Calculated properties

PET-OMat-S (machine-learned potential) gives NiPdMn2Sb2 [P-62m, hexagonal] a heat of formation of -0.06 eV atom⁻¹.